Calculated properties

When Cr₃Co₃B₄ (Amm2) is calculated with DFT (r2SCAN), the C44 is 177 GPa, the C55 is 210 GPa and the C66 is 228 GPa. When Mg₄Rh₂Bi₅ (P2/m) is calculated with DFT (r2SCAN), the C11 is 54.4 GPa, the C12 is 27.0 GPa, the C13 is 51.6 GPa, the C22 is 97.6 GPa, the C23 is 32.0 GPa and the C33 is 70.8 GPa.